Calculated properties

crystal & space group & system & method & remark & result \\
\hline
a shorted capacitor of wurtzite AlN (0001) between Pt(111) electrodes & - & 8 cation planes thick, fcc Pt strained to fit the film, abrupt single-domain model, with 1/3 N removed for each outermost cation at its top interface, polarized away from the top interface & r2SCAN+rVV10 & not checked against measurements & mean out-of-plane polar cation-anion offset in the bulk 0.59 Å \\
1T-HfS2 & P-3m1 & I on S's site, in the growth that favours it most, with chemical potentials relative to the elements of -1.06 eV for I and -1.85 eV for S & r2SCAN+rVV10 with HSE06 band edges & not converged with the cell's size; not checked against measurements & formation energy with Fermi level at valence band top (charge +1) -1.05 eV; formation energy with Fermi level in mid gap -0.12 eV \\
N_O with added H near the a-Al2O3/a-In3GaZn2O8 interface & - & 0.1 Å into the amorphous In3GaZn2O8 from interface 1 & hybrid DFT (HSE06) & one site in one model; a metastable level; the glass itself may hold the carrier; the passivant doesn't stay bonded at the defect; includes a wider rearrangement of the stack; its depth differs with its charge; this method missed its lab check & transition level above valence band of amorphous In3GaZn2O8 (+5/+4) 1.94 eV \\
4H-silicon carbide & P6_3mc & B–P complex (B_{C}–P_{Si}), 4H polytype, charge +1, spin 1/2, on the quasi-cubic site of C and the quasi-cubic site of Si, about C1 symmetry, nucleus: Si with 4 C at 1.88 to 1.91 Å, 4.78 Å from the atom with the most spin, mean of 2 alike & PBEsol on HSE06 geometries & rough, as it's sensitive to the k-mesh; the isotropic part lacks core polarization & isotropic ²⁹Si hyperfine coupling a 4.89 MHz; axial ²⁹Si hyperfine coupling b (A∥ = a + 2b) -2.65 MHz \\
orthorhombic dinickel silicide & Pnma & Cd interstitial defect (Cd_{i}) & RPBE on r2SCAN geometries & not checked against measurements; the whole cell distorts, so it may depend on the cell's size; it pushes an atom of Ni off its site & solution energy (against bulk Cd) 4.81 eV \\
N diffusion along the coincidence interface of Ir(111) with N-terminated WC-type TaN(0001) & - & matched at 16:13 surface cells, rotated by 13.9°, TaN strained by 2.7% and 2.7% & RPBE & the same calculation in r2SCAN missed its lab check; an idealized interface; some host atoms leave their sites in the lowest form & migration barrier of the interstitial N (along [-101]) 1.02 eV; migration barrier of the interstitial N (along [1-21]) 1.02 eV \\
the reaction Al(N(CH3)2)3* + CuCl* → Al(N(CH3)2)3Cl* + Cu* on Al/Cu-terminated θ-CuAl2(101) & - & - & RPBE//rev-vdW-DF2 & this method puts whole depositions too far uphill; the surface itself rearranges & reaction energy (each species adsorbed separately) 0.16 eV \\
the gas-phase protolysis Ta(CH3)Cl4 + HCl → TaCl5 + CH4 & - & - & ωB97M-V//ωB97X-D3(BJ) & - & Eckart tunneling factor at the highest transition state (100 °C) 1.2; Eckart tunneling factor at the highest transition state (200 °C) 1.1; Eckart tunneling factor at the highest transition state (300 °C) 1.1; Eckart tunneling factor at the highest transition state (400 °C) 1.1 \\
hexagonal tantalum disilicide & P6_222 & C40 structure, in shear on (11-20) along [0001], other stresses relaxed & DFT (r2SCAN) & - & strain energy (at 1.4% shear strain) 1.3 meV/atom; strain energy (at 3.5% shear strain) 8.3 meV/atom; strain energy (at 7% shear strain) 32.8 meV/atom; strain energy (at 10.5% shear strain) 72.7 meV/atom; strain energy (at 14% shear strain) 126.5 meV/atom; strain energy (at 17.5% shear strain) 191.1 meV/atom \\
gallium arsenide & - & Ir dopant on a Ga site (Ir_{Ga}), in its lowest form at each charge & hybrid DFT (HSE06) & the spin is unsure & transition level above the valence band top at a hydrostatic volume change of -1.5% (0/-1) 0.842 eV; transition level above the valence band top at a hydrostatic volume change of +1.5% (0/-1) 0.820 eV; transition level above the valence band top at -2% biaxial strain in the (001) plane in the most favourable orientation (0/-1) 0.838 eV; transition level above the valence band top at +2% biaxial strain in the (001) plane in the most favourable orientation (0/-1) 0.804 eV; transition level above the valence band top at -1% strain under uniaxial stress along [110] in the most favourable orientation (0/-1) 0.806 eV; transition level above the valence band top at +1% strain under uniaxial stress along [110] in the most favourable orientation (0/-1) 0.825 eV \\
non-crystalline Ga-Zn oxide of metal composition Ga:Zn = 1:5 & - & O atom (bonded to 1 Ga and 2 Zn; 3.14 Å from the defect) at an O vacancy (charge +2; the missing O was bonded to 1 Ga and 3 Zn; nearest metals Zn at 2.0 Å, Zn at 2.4 Å, Zn at 2.6 Å, Ga at 2.6 Å and Zn at 3.0 Å) & DFT (r2SCAN) & such values missed their lab check; a learned potential made the glass & quadrupole coupling C_Q of ¹⁷O -2.66 MHz; field-gradient asymmetry η 0.80 \\
amorphous SiOₓ (x = 1.5) containing one interstitial Co atom & - & Fermi level at mid-gap & DFT (r2SCAN) & not checked against measurements; the glass is a bond-switching model; no lower charge was tried & most stable charge state 0.00 e \\